According to r2SCAN+U+rVV10, Mn₂VO₉ [P2₁] has an electron mass within layers of 6.7 m_e, an electron density of states mass of 5.4 m_e, an effective density of conduction states at 300 K of 3.1e+20 per cm³, a distance to the next conduction band of its spin of 0.00 eV, a hole mass of 5.0 m_e and a hole mass within layers of 3.4 m_e.

According to r2SCAN+U+rVV10, C₄H₆NiO₆ [P2₁/c] has an electron mass within layers of 26 m_e, an electron density of states mass of 9.4 m_e, an effective density of conduction states at 300 K of 7.3e+20 per cm³, a distance to the next conduction band of its spin of 0.12 eV, a hole mass of 5.0 m_e and a hole mass within layers of 4.3 m_e.

At the r2SCAN+rVV10 level, ZnHCl [P21/c] shows an electron mass within layers of 0.40 m_e, an electron density of states mass of 0.70 m_e, an effective density of conduction states at 300 K of 1.5e+19 per cm³, a distance to the next conduction band of 1.06 eV, a hole mass of 2.5 m_e and a hole mass within layers of 2.1 m_e.

According to r2SCAN+rVV10, BiIn₂GaS₆ [P2₁/m] has an electron mass within layers of 0.46 m_e, an electron density of states mass of 0.96 m_e, an effective density of conduction states at 300 K of 2.3e+19 per cm³, a distance to the next conduction band of 0.00 eV, a hole mass of 1.6 m_e and a hole mass within layers of 1.6 m_e.